PBE+D3(BJ) gives a sheet of InTe (two layers, parallel, Te over a hollow) an interlayer binding energy Eb of the two sheets of 0.301 J/m^2.